DFT results

With r2SCAN, we obtain for PtB (platinum monoboride) (space group #139) a C11 of 326 GPa, a C12 of 265 GPa, a C13 of 121 GPa, a C33 of 239 GPa, a C44 of 60.5 GPa and a C66 of 210 GPa.